DFT results

Mg₃ZrPd₄ (P4/mmm) by r2SCAN meta-GGA → mean density of states in a window of roughly ±0.2 eV centred on EF 0.487 states/eV per atom